Calculated properties

With r2SCAN+U, we obtain for the cesium vanadium fluoride CsVF4 (P2/c) (at a temperature of 300 K) a lattice thermal conductivity of 1.4 W/(m K), an isotopically pure lattice thermal conductivity of 1.4 W/(m K), a lattice thermal conductivity in 100 nm grains of 1.4 W/(m K), a lattice thermal diffusivity of 0.67 mm²/s, an isochoric heat capacity of 2.15 MJ/(m³ K) and a heat capacity weighted anharmonic linewidth percent of frequency of 4.8. Calculations on the strontium fluoride SrF2 (P-62m) (at a temperature of 300 K) with r²SCAN yield a lattice thermal conductivity (a) of 1.8 W/(m K), a lattice thermal conductivity (b) of 1.8 W/(m K) and a lattice thermal conductivity (c) of 2.2 W/(m K). As measured, SrF2 (Fm-3m) has a thermal conductivity of 0.1 W/(cm K). As measured, SrF2 (cubic, Fm-3m) has a thermal conductivity of 8.3 W/(m K) (single crystal, 300 K). With r²SCAN, we obtain for MnHC2O3 (P21/c) (at 300 K) a lattice thermal conductivity (a) of 2.0 W/(m K), a lattice thermal conductivity (b) of 1.8 W/(m K) and a lattice thermal conductivity (c) of 2.3 W/(m K). With r²SCAN, we obtain for intermetallic Hf2ZrNi4Bi4 (I-42m) (at a temperature of 300 K) a lattice thermal conductivity of 7.2 W/(m K), an isotopically pure lattice thermal conductivity of 7.2 W/(m K), a lattice thermal conductivity in 100 nm grains of 3.8 W/(m K), a lattice thermal diffusivity of 3.8 mm²/s, an isochoric heat capacity of 1.87 MJ/(m³ K) and a heat capacity weighted anharmonic linewidth percent of frequency of 0.68. With r2SCAN+rVV10, we obtain for Tl2B2Se7 (C2/c) (at a temperature of 300 K) a lattice thermal conductivity of 0.59 W/(m K), an isotopically pure lattice thermal conductivity of 0.60 W/(m K), a lattice thermal conductivity in 100 nm grains of 0.49 W/(m K), a lattice thermal diffusivity of 0.41 mm²/s, an isochoric heat capacity of 1.43 MJ/(m³ K) and a heat capacity weighted anharmonic linewidth percent of frequency of 3.2. Calculations on Ca2GeO4 (Fddd) (at a temperature of 300 K) with r²SCAN yield a lattice thermal conductivity of 7.2 W/(m K), an isotopically pure lattice thermal conductivity of 7.3 W/(m K), a lattice thermal conductivity in 100 nm grains of 5.0 W/(m K), a lattice thermal diffusivity of 3.1 mm²/s, an isochoric heat capacity of 2.30 MJ/(m³ K) and a heat capacity weighted anharmonic linewidth percent of frequency of 2.1. Measurements on Ca2GeO4 (cunyite, Pnma) find a thermal conductivity of 0.03 W/(cm K) (298 K, Cr4+-doped laser crystal). Calculations on Ba2Y2O5 (C2/m) (at 600 K) with r²SCAN yield a lattice thermal conductivity of 2.5 W/(m K), an isotopically pure lattice thermal conductivity of 2.5 W/(m K), a lattice thermal conductivity in 100 nm grains of 2.0 W/(m K), a lattice thermal diffusivity of 1.1 mm²/s, an isochoric heat capacity of 2.29 MJ/(m³ K) and a heat capacity weighted anharmonic linewidth percent of frequency of 6.8. Calculations on the strontium silver copper oxide Sr2AgCuO4 (P4/mmm) (at a temperature of 300 K) with r²SCAN (remark: metallic, and in good metals electrons carry most of the heat; the lattice part leaves out scattering by electrons, so may be too high) yield a lattice thermal conductivity of 5.0 W/(m K), an isotopically pure lattice thermal conductivity of 5.0 W/(m K), a lattice thermal conductivity in 100 nm grains of 4.0 W/(m K), a lattice thermal diffusivity of 1.9 mm²/s, an isochoric heat capacity of 2.58 MJ/(m³ K) and a heat capacity weighted anharmonic linewidth percent of frequency of 3.2. With r²SCAN, we obtain for the potassium lithium iridium oxide K3LiIrO4 (C2/c) (at a temperature of 300 K) a lattice thermal conductivity (a) of 2.0 W/(m K), a lattice thermal conductivity (b) of 1.0 W/(m K) and a lattice thermal conductivity (c) of 1.5 W/(m K). Calculations on Ba4Ir2O9 (P-3m1) (at 300 K) with r²SCAN (remark: metallic, and in good metals electrons carry most of the heat; the lattice part leaves out scattering by electrons, so may be too high) yield a lattice thermal conductivity of 2.0 W/(m K), an isotopically pure lattice thermal conductivity of 2.0 W/(m K), a lattice thermal conductivity in 100 nm grains of 1.6 W/(m K), a lattice thermal diffusivity of 0.90 mm²/s, an isochoric heat capacity of 2.19 MJ/(m³ K) and a heat capacity weighted anharmonic linewidth percent of frequency of 3.4. With r²SCAN, we obtain for BeZnSi2P4 (I-4) (at a temperature of 300 K) a lattice thermal conductivity of 39 W/(m K), an isotopically pure lattice thermal conductivity of 42 W/(m K), a lattice thermal conductivity in 100 nm grains of 11 W/(m K), a lattice thermal diffusivity of 21 mm²/s, an isochoric heat capacity of 1.85 MJ/(m³ K) and a heat capacity weighted anharmonic linewidth percent of frequency of 0.37. With r²SCAN, we obtain for calcium titanate-type MgAl2O4 (at a temperature of 300 K) a lattice thermal conductivity of 15 W/(m K), an isotopically pure lattice thermal conductivity of 15 W/(m K), a lattice thermal conductivity in 100 nm grains of 11 W/(m K), a lattice thermal diffusivity of 4.6 mm²/s, an isochoric heat capacity of 3.27 MJ/(m³ K) and a heat capacity weighted anharmonic linewidth percent of frequency of 1.6. In experiments on MgAl2O4 (spinel, Fd-3m), the thermal conductivity is 15.1 W/(m K) (ceramic). With r²SCAN, we obtain for the rubidium gadolinium copper sulfide Rb2Gd4Cu4S9 (C2/m) (at a temperature of 300 K) a lattice thermal conductivity (a) of 0.89 W/(m K), a lattice thermal conductivity (b) of 1.4 W/(m K) and a lattice thermal conductivity (c) of 0.84 W/(m K). With r2SCAN+rVV10, we obtain for Cu2CdGeTeSe3 (Cm) (at a temperature of 300 K) a lattice thermal conductivity of 3.7 W/(m K), an isotopically pure lattice thermal conductivity of 3.7 W/(m K), a lattice thermal conductivity in 100 nm grains of 1.8 W/(m K), a lattice thermal diffusivity of 2.2 mm²/s, an isochoric heat capacity of 1.65 MJ/(m³ K) and a heat capacity weighted anharmonic linewidth percent of frequency of 3.2. With r²SCAN, we obtain for BaSi2B2O8 (Pnma) (at 300 K) a lattice thermal conductivity (a) of 3.7 W/(m K), a lattice thermal conductivity (b) of 6.1 W/(m K) and a lattice thermal conductivity (c) of 4.0 W/(m K). Calculations on LaHfSbO6 (P312) (at a temperature of 300 K) with r²SCAN yield a lattice thermal conductivity (a) of 6.7 W/(m K), a lattice thermal conductivity (b) of 6.7 W/(m K) and a lattice thermal conductivity (c) of 4.7 W/(m K). Calculations on SrTaO2N (Cc) (at a temperature of 600 K) with r²SCAN yield a lattice thermal conductivity of 2.7 W/(m K), an isotopically pure lattice thermal conductivity of 2.7 W/(m K), a lattice thermal conductivity in 100 nm grains of 2.5 W/(m K), a lattice thermal diffusivity of 0.92 mm²/s, an isochoric heat capacity of 2.94 MJ/(m³ K) and a heat capacity weighted anharmonic linewidth percent of frequency of 5.6. With r2SCAN+U, we obtain for Fe2Ge3O8 (C2/m) (at 300 K) a lattice thermal conductivity (a) of 12 W/(m K), a lattice thermal conductivity (b) of 13 W/(m K) and a lattice thermal conductivity (c) of 18 W/(m K). Calculations on Cu2MgSnSe4 (I-42m) (at 300 K) with r²SCAN yield a lattice thermal conductivity (a) of 5.0 W/(m K), a lattice thermal conductivity (b) of 5.0 W/(m K) and a lattice thermal conductivity (c) of 4.3 W/(m K). With r2SCAN+rVV10, we obtain for KLaTe2 (R-3m) (at 300 K) a lattice thermal conductivity of 3.0 W/(m K), an isotopically pure lattice thermal conductivity of 3.0 W/(m K), a lattice thermal conductivity in 100 nm grains of 2.3 W/(m K), a lattice thermal diffusivity of 2.8 mm²/s, an isochoric heat capacity of 1.06 MJ/(m³ K) and a heat capacity weighted anharmonic linewidth percent of frequency of 1.4. Calculations on the copper mercury gallium telluride CuHg2GaTe4 (I-42m) (at a temperature of 300 K) with r2SCAN+rVV10 yield a lattice thermal conductivity of 1.4 W/(m K), an isotopically pure lattice thermal conductivity of 1.4 W/(m K), a lattice thermal conductivity in 100 nm grains of 0.98 W/(m K), a lattice thermal diffusivity of 1.0 mm²/s, an isochoric heat capacity of 1.32 MJ/(m³ K) and a heat capacity weighted anharmonic linewidth percent of frequency of 4.0. Calculations on β-Y2NCl3 (C2/m) (at 600 K) with r²SCAN yield a lattice thermal conductivity (a) of 0.69 W/(m K), a lattice thermal conductivity (b) of 3.6 W/(m K) and a lattice thermal conductivity (c) of 1.2 W/(m K). With r2SCAN+U, we obtain for Co2GeO4 (R-3m) (at 300 K) a lattice thermal conductivity (a) of 22 W/(m K), a lattice thermal conductivity (b) of 22 W/(m K) and a lattice thermal conductivity (c) of 24 W/(m K). With r²SCAN, we obtain for the zirconium germanide Zr3Ge (P4_2/n) (at a temperature of 600 K) (remark: metallic, and in good metals electrons carry most of the heat; the lattice part leaves out scattering by electrons, so may be too high) a lattice thermal conductivity of 2.3 W/(m K), an isotopically pure lattice thermal conductivity of 2.3 W/(m K), a lattice thermal conductivity in 100 nm grains of 1.8 W/(m K), a lattice thermal diffusivity of 1.2 mm²/s, an isochoric heat capacity of 1.94 MJ/(m³ K) and a heat capacity weighted anharmonic linewidth percent of frequency of 1.3. With r²SCAN, we obtain for Heusler Co2MnGa (Fm-3m) (at a temperature of 600 K) (remark: metallic, and in good metals electrons carry most of the heat; by PBEsol, their part is 26 W/(m K) at 300 K; the lattice part leaves out scattering by electrons, so may be too high) a lattice thermal conductivity of 15 W/(m K), an isotopically pure lattice thermal conductivity of 15 W/(m K), a lattice thermal conductivity in 100 nm grains of 12 W/(m K), a lattice thermal diffusivity of 4.2 mm²/s, an isochoric heat capacity of 3.54 MJ/(m³ K) and a heat capacity weighted anharmonic linewidth percent of frequency of 0.94. Calculations on Nd3Si2O8Cl (Pnma) (at 600 K) with r²SCAN yield a lattice thermal conductivity of 2.2 W/(m K), an isotopically pure lattice thermal conductivity of 2.2 W/(m K), a lattice thermal conductivity in 100 nm grains of 1.9 W/(m K), a lattice thermal diffusivity of 0.87 mm²/s, an isochoric heat capacity of 2.55 MJ/(m³ K) and a heat capacity weighted anharmonic linewidth percent of frequency of 3.2. Calculations on the strontium vanadium nitride Sr3VN3 (Cmcm) (at a temperature of 300 K) with r²SCAN yield a lattice thermal conductivity (a) of 3.8 W/(m K), a lattice thermal conductivity (b) of 4.1 W/(m K) and a lattice thermal conductivity (c) of 4.5 W/(m K). Calculations on the calcium zinc bismuth nitride Ca2ZnBiN (P4/mmm) (at a temperature of 600 K) with r²SCAN (remark: metallic, and in good metals electrons carry most of the heat; the lattice part leaves out scattering by electrons, so may be too high) yield a lattice thermal conductivity of 1.9 W/(m K), an isotopically pure lattice thermal conductivity of 1.9 W/(m K), a lattice thermal conductivity in 100 nm grains of 1.6 W/(m K), a lattice thermal diffusivity of 0.95 mm²/s, an isochoric heat capacity of 1.97 MJ/(m³ K) and a heat capacity weighted anharmonic linewidth percent of frequency of 6.8. Calculations on the barium rhodium iridium oxide BaRhIrO6 (P312) (at a temperature of 300 K) with r²SCAN yield a lattice thermal conductivity (a) of 5.4 W/(m K), a lattice thermal conductivity (b) of 5.4 W/(m K) and a lattice thermal conductivity (c) of 2.2 W/(m K). With r²SCAN, we obtain for the cobalt chromium sulfide CoCrS3 (P2_1/m) (at a temperature of 300 K) a lattice thermal conductivity of 12 W/(m K), an isotopically pure lattice thermal conductivity of 12 W/(m K), a lattice thermal conductivity in 100 nm grains of 7.2 W/(m K), a lattice thermal diffusivity of 5.4 mm²/s, an isochoric heat capacity of 2.21 MJ/(m³ K) and a heat capacity weighted anharmonic linewidth percent of frequency of 0.72. With r2SCAN+U, we obtain for the zinc iron aluminum oxide ZnFeAlO4 (Imma) (at a temperature of 600 K) a lattice thermal conductivity of 9.6 W/(m K), an isotopically pure lattice thermal conductivity of 9.7 W/(m K), a lattice thermal conductivity in 100 nm grains of 6.1 W/(m K), a lattice thermal diffusivity of 2.6 mm²/s, an isochoric heat capacity of 3.76 MJ/(m³ K) and a heat capacity weighted anharmonic linewidth percent of frequency of 3.0. Calculations on 8H-BaMnO3 (P6_3/mmc) (at a temperature of 300 K) with r2SCAN+U yield a lattice thermal conductivity of 4.1 W/(m K), an isotopically pure lattice thermal conductivity of 4.1 W/(m K), a lattice thermal conductivity in 100 nm grains of 3.1 W/(m K), a lattice thermal diffusivity of 1.7 mm²/s, an isochoric heat capacity of 2.47 MJ/(m³ K) and a heat capacity weighted anharmonic linewidth percent of frequency of 1.6.